Simulation summary

According to r²SCAN, Sr5GeAs2 in Pbam has a magnetic moment of 0.00 μB per atom. According to r²SCAN, GeO4Ru in P2_1/m, no. 11 has a formation energy of -1.50 eV per atom. According to r2SCAN+U, Fe11O16 in P2/m has a largest atomic moment of 3.97 μB, a magnetisation of 0.56 T and a lead of parallel spins over the best other order of -249 meV per magnetic atom. According to r²SCAN, InMo2N3 in P-3m1, no. 164 has a volume of 11.8 Å³ per atom. At the diffusion Monte Carlo on cohesion (with LDA's fixed nodes) level, Na2CN2 in C2/m shows a cohesive energy by diffusion Monte Carlo of 4.44 eV per atom. At the r2SCAN+rVV10 level, Ca5P3 in Cmcm shows a density of 1.85 g/cm³, an energy above competing phases of 145 meV/atom, a cohesive energy of 3.86 eV/atom and a states at Fermi level of 0.18 per eV per atom. According to TASK, O5PV in P2_1/m, no. 11 has a calculated excess of the least direct gap over the band gap in TASK of 0.00 eV. At the r2SCAN+rVV10 level, Cr2RuSb6 in P2_1/c, no. 14 shows a largest atomic moment of 2.88 μB, a magnetisation of 0.00 T and a lead of parallel spins over the best other order of -81 meV per magnetic atom. At the r2SCAN+U level, F3Mn in P2_12_12_1, no. 19 shows a formation energy of -2.70 eV per atom. Experimentally, F3Mn (C2/c) has a formation enthalpy of -1071 kJ/mol (298.15 K). At the PBEsol+DMFT at 600 K with a fixed double counting level, B27 SiTi shows a magnetic ions' share of the states at the poorer edge of the gap by DMFT, taken as 0 if there is no gap or a wide band sets it of 0.00 %. At the HSE level, CsMn4SbS3 in Cmcm shows a volume of 32.6 Å³ per atom. According to r2SCAN+rVV10, Al2SiTe in I-42d has a density of 3.32 g/cm³, an energy above competing phases of 41 meV/atom and a cohesive energy of 3.88 eV/atom. According to r²SCAN, Mn2S4V in P-1, no. 2 has a magnetic moment of 0.00 μB per atom. At the r²SCAN level, FeCoAl2 in P2/m shows a formation energy of -0.36 eV per atom. At the r2SCAN+U level, CoGa2O5 in Pnnm, no. 58 shows a largest atomic moment of 3.00 μB, a magnetisation of 0.00 T and a lead of parallel spins over the best other order of -85 meV per magnetic atom. At the r²SCAN level, H13Sr2Th4 in P4mm, no. 99 shows a shear modulus of 25 GPa and a Young's modulus of 67 GPa. At the r²SCAN level, InNiPt2 in I4/mmm, no. 139 shows a density of 15.33 g/cm³, an energy above competing phases of 45 meV/atom, a cohesive energy of 4.96 eV/atom and a states at Fermi level of 0.46 per eV per atom. At the r2SCAN+rVV10 level, RuSb4Y3 in P-3m1, no. 164 (remark: the magnetic order is undecided) shows a largest atomic moment of 0.23 μB, a magnetisation of 0.01 T, a size of the spin polarisation at Fermi level of 2 % and a lead of parallel spins over the best other order of 1 meV per magnetic atom. At the r²SCAN level, the GaNi5Ti6 (20-1) surface in P-1, no. 2 shows a surface energy of 1.81 J/m². According to HSE, BiO4Pa in I4_1/amd, no. 141 has a calculated band gap of 3.51 eV. According to r2SCAN+rVV10, Cu3Ga2P4 in Amm2, no. 38 has a volume of 16.7 Å³ per atom. At the r2SCAN+U level, CaCu4Mn2O8 in I4/mmm shows a volume of 13.3 Å³ per atom. At the r²SCAN level, Ga2O5Zn2 in C2/m, no. 12 shows a calculated band gap of 1.96 eV. At the r²SCAN level, Cs3BaI5 in Cm shows a density of 4.05 g/cm³ and a cohesive energy of 2.99 eV/atom.